With r2SCAN meta-GGA, we obtain for KSiON [Cmce] a net moment of 0.00 μB per atom. With DFT (PBEsol), we obtain for Sr2Pt2Al [Immm] a net moment of 0.00 μB per atom. With r2SCAN meta-GGA, we obtain for Ti<sub>10</sub>O<sub>19</sub> [C2/m] (remark: the magnetic order is undecided) a net moment of 0.04 μB per atom. Calculations on chalcopyrite InGaSb<sub>2</sub> with r2SCAN+rVV10 yield a net moment of 0.00 μB per atom. With r2SCAN+rVV10, we obtain for Sn<sub>3</sub>GeS<sub>8</sub> [R-3m] a net moment of 0.00 μB per atom. Calculations on Re<sub>4</sub>As<sub>6</sub>S<sub>3</sub> [R3m] with r2SCAN+rVV10 yield a net moment of 0.00 μB per atom. With r2SCAN meta-GGA, we obtain for Ca<sub>2</sub>Mg<sub>3</sub>AgAs<sub>4</sub> [P-3m1] a net moment of 0.00 μB per atom. With r2SCAN meta-GGA, we obtain for Mg<sub>2</sub>Pd<sub>6</sub>B [Fm-3m] a net moment of 0.00 μB per atom.